First-principles data

Ba₂AlTaO₆ (P6₃mc, hexagonal) was studied in HSE, where its heat of formation equals -3.10 eV atom⁻¹.
Within r2SCAN+rVV10, W₅N₆(112̄4) (P6₃/mcm, hexagonal) is found to have an electron work function of 4.33 eV.
Within r²SCAN, Be₄AlSi₂C₄N(011̄2) (P3m1, trigonal) (remark: may be polar) is found to have a surface formation energy of 2.46 J/m^2.
Within HSE06 (on a learned potential's structures, which DFT didn't relax again where its forces were small, with any size correction from that potential's own relaxations, and in HSE06's lattice), β-Ga₂O₃ (C2/m, monoclinic) (ion: H, by: interstitial, directions: 1) is found to have a HSE06 diffusion barrier for interstitial hydrogen along the most favourable path of 0.37 eV.
La9Si6O26 (P3) was studied in r²SCAN, where its heat of formation equals -3.48 eV atom⁻¹.
Sr₃TeO₆ (R3̄, rhombohedral) was studied in HSE, where its computed min. direct gap equals 4.73 eV and its computed band gap with SOC equals 4.59 eV.
Within r²SCAN, FeCoPt₂ (P4/mmm, tetragonal) is found to have a maximum on-site magnetic moment of 3.38 μB, a μ_0M of 1.28 T, a magnitude of the spin polarization at the Fermi level of 34 % and a FM stabilisation energy against the most favourable competing order of 23 meV per magnetic atom.
spinel MgCr₂O₄(110) (on: cation) was studied in r2SCAN+U, where its adsorption energy E_ads of NH₃ on a surface metal or metalloid cation equals -3.15 eV.
Within r²SCAN, Be2ZrN2 (P63/mmc) is found to have a volume of 8.6 Å^3/atom.
Within r²SCAN, SrLaAlTiO₆ (F4̄3m, cubic) is found to have a modulus of rigidity (G) of 126 GPa and a Young's modulus E of 313 GPa.
CsTi₂Nb₄Sb₆ (C2/m, monoclinic) was studied in r2SCAN+rVV10, where its total magnetic moment per atom equals 0.00 μB/atom.
Bi₂TeS₂ (P321, trigonal) was studied in rev-vdW-DF2, where its volume equals 30.2 Å^3/atom.
BeAl₄B₂O₁₀ (P2₁/c, monoclinic) (compare: mixture) was studied in DFT-LDA, where its band gap calculated within the local density approximation equals 6.69 eV.
Within r2SCAN+rVV10, Sr3BSbN2 (Pm-3m) is found to have a heat of formation of -1.32 eV atom⁻¹.
Within r2SCANh, Ag3AsSe4 (I-42m) is found to have a total magnetic moment per atom of 0.00 μB/atom.
Within r2SCAN+rVV10, the (211) surface of Tl2LaCl5 (Pnma) (remark: perhaps lowered by a distortion) is found to have a surface formation energy of 0.33 J/m^2.
Within PBEsol+DMFT at 600 K, paramagnetic, FeWN₂ (P6₃/mmc, hexagonal) (double counting: following, kelvin: 600) is found to have a PM-state E_gap (DMFT) of 1.4 eV, a largest long-time local moment (z component, paramagnetic DMFT) of 3.72 μB and a largest DMFT instantaneous local moment m_inst along the spin quantisation axis of 3.76 μB.
Si₂(CN₂)N₂ (Aea2, orthorhombic) was studied in the study of doping limits (r2SCAN, against HSE06's band edges), where its n-type pinning energy below the CBM equals 0.85 eV.
Ti₂Nb₄Cd₄Al₂C₃(0001) (P3̄m1, trigonal) was studied in r²SCAN (remark: on (0001), next to Cd), where its DFT-r2SCAN reaction barrier for H₂ dissociation starting from the free molecule and clean surface equals 1.77 eV, its dissociative chemisorption energy of H₂ with fragments on neighbouring sites at the r²SCAN level equals 1.00 eV and its E_TS(H₂ dissociation, r²SCAN) equals 1.77 eV.
Within r2SCAN+rVV10, RuSi2 (Cmce) is found to have a heat of formation of -0.57 eV atom⁻¹. Measurements on RuSi2 (phase not stated) find a formation enthalpy of -16 kcal/mol (298 K).
Within r²SCAN, Cs₃Ga₃Te₂S₄ (C2/c, monoclinic) is found to have a ρ_calc of 3.86 g/cc and an energy of cohesion of 3.34 eV atom⁻¹.
Within r²SCAN, Mg₃Se₂I₂ (R3̄m, rhombohedral) is found to have a B_0 of 22 GPa.
Within r2SCAN+rVV10, Na4O(SO4) (P21) is found to have a total magnetic moment per atom of 0.00 μB/atom.
Within GGA-PBEsol, YHf₂N₃ (P6₃mc, hexagonal) is found to have a B_0 of 241 GPa.